DFT results

| Crystal | Symmetry | System | Method | Remark | Result |
|---|---|---|---|---|---|
| RbSb | P21/c | (010) surface, 17.9 Å film | r2SCAN meta-GGA | - | work function Φ 2.99 eV |
| monoclinic zirconium titanium vanadium selenide (ZrTiVSe$_{6}$) | Cm | - | DFT-LDA | - | magnetic moment 0.09 μB/atom |
| cubic O$_{2}$Zn(110) slab | - | d$_{slab}$ = 8.6 Å | PBEsol+U | - | ionisation energy 5.40 eV |
| hexagonal Ag$_{3}$Gd$_{3}$Ge$_{2}$Si | P-6 | - | r2SCAN meta-GGA | - | heat of formation -0.64 eV per atom |
| pyrochlore Ca$_{2}$O$_{7}$Ta$_{2}$ | - | Sb-for-Ca substitution, 1 out of 8 | GGA-PBEsol | - | total magnetization of the cell 0.999 μ_B; largest local magnetic moment (spin contribution) 0.082 μ_B |
| rhombohedral potassium gadolinium sulfide (KGdS$_{2}$) | R-3m | (11-20) slab, d$_{slab}$ = 6.1 Å | r2SCAN meta-GGA | - | surface energy σ 0.84 J/m² |
| monoclinic Cu-In-Ga compound CuInGa$_{3}$ | P2$_{1}$/m | - | SevenNet-0 (machine-learned potential) | - | heat of formation -0.03 eV per atom |
| trigonal BaO$_{6}$PdSb | P312 | neutral native Pd interstitial, 27-atom supercell, referenced to the pure elements | GGA-PBEsol | - | formation energy E$_{f}$ -2.04 eV |
| BaMgBiH | P4/nmm | - | GGA-PBEsol | - | average volume per atom 25.3 Å3/atom |
| tetragonal barium magnesium copper arsenide (BaMgCuAs$_{2}$) | I-4m2 | Ca-for-Mg substitution, 1 out of 5 | BLYP | - | density of states within about 0.4 eV of the Fermi energy 0.485 states/eV per atom |
| Hf2TiCrC4 | C2/m | (010) surface, 4.7 Å film | r2SCAN meta-GGA | - | magnetic moment 0.06 μB/atom |
| orthorhombic Al$_{2}$CuMgPd$_{2}$Y$_{3}$(010) slab | Amm2 | d$_{slab}$ = 6.2 Å | vdW-DF-C09 | doubtful: it includes the strain energy of another functional's geometry | surface energy σ 1.78 J/m² |
| barium titanium manganese selenide (Ba$_{2}$TiMnSe$_{6}$) | - | (10-10) film, approx. thickness 12 Å, Te instead of the outermost Se | HISS | - | largest local magnetic moment (spin contribution) 3.843 μ_B |
| tetragonal Rh-Cu-Zn-Ga compound Rh$_{4}$CuZnGa$_{2}$ | P4/mmm | Sn-for-Ga substitution (site 2 of 2), 1 out of 8 | HSE06 hybrid DFT | doubtful: it includes the strain energy of another functional's geometry | substitution energy E$_{sub}$ 0.13 eV |
| orthorhombic iridium silicide (Ir$_{2}$Si) | Pnma | (100) slab, d$_{slab}$ = 7.9 Å | r2SCAN+SOC | - | work function Φ 4.98 eV |
| triclinic ordered In$_{0.6}$Ga$_{0.4}$As$_{0.2}$Sb$_{0.8}$ | P1 | Mg-for-In substitution (next to 1 As and 3 Sb), 1 out of 9 | PET-MAD-S 1.6 (machine-learned potential) | - | substitution energy E$_{sub}$ -0.16 eV |